Crystal  Space group  Method  Result  experiment
lanthanum iridium phosphide (LaIrP)  I4_1md, no. 109  r2SCAN meta-GGA  formation energy from the elements -1.3 eV atom⁻¹  -
In6N3PAs2  P31m, no. 157  PET-MAD-S 1.6 (machine-learned potential)  C44 26.09 GPa; isotropic Poisson ratio (VRH) 0.323; empirical-model Hv 5.090 GPa; v_L (polycrystal) 4.637 km/s; shear sound speed (polycrystalline) 2.372 km/s; θ_D^el 286.5 K  -
BaSnO3  R-3c  DSH  calculated band gap 3.9 eV  BaSnO3 (cubic perovskite, Pm-3m): band gap 2.99 eV (single crystal, 298 K, indirect, melt-grown, undoped, optical absorption)
rubidium thallium hafnium fluoride (RbTlHfF6)  P312, no. 149  vdW-DF3-opt2  softest optical mode frequency at q = 0 (negative if unstable) -40.69 cm-1  -
Y-Mn-Co compound Y2MnCo2  Immm, no. 71  MACE-MPA-0 (machine-learned potential)  softest optical mode frequency at q = 0 (negative if unstable) 102.4 cm-1  -
Ca-Ir-Cu-Zn compound CaIrCuZn  R3m, no. 160  DFT (PBEsol)  C13 16.43 GPa; C33 94.17 GPa; C44 14.39 GPa; isotropic Poisson ratio (VRH) 0.303; v_L (polycrystal) 3.790 km/s; shear sound speed (polycrystalline) 2.014 km/s  -
tantalum carbide (Ta3C2)  R-3c, no. 167  DFT (PBEsol)  C33 492.2 GPa; C44 161.3 GPa; isotropic Poisson ratio (VRH) 0.280; v_L (polycrystal) 5.810 km/s; shear sound speed (polycrystalline) 3.210 km/s; θ_D^el 457.6 K  -
yttrium indium aluminum sulfide (Y2InAlS6)  R3, no. 146  optB88-vdW  m_e* 0.61 m_0  -